DFT results

4H-silicon carbide in P6$_{3}$mc, Mg–Si complex (Mg$_\text{Si}$–Si$_\text{C}$), 4H polytype, charge -1, spin 1/2, on the quasi-cubic site of C and the quasi-cubic site of Si, about C3v symmetry, nucleus: C with 4 Si at 1.87 to 1.90 Å, 3.26 Å from the atom with the most spin, mean of 3 alike by r²SCAN on HSE06 geometries (remark: in a test radical the isotropic part was over 25% off the all-electron value) → A$_{iso}$(¹³C) 16.2 MHz, dipolar part of the ¹³C hyperfine interaction, (A∥ − A$_{iso}$)/2 2.82 MHz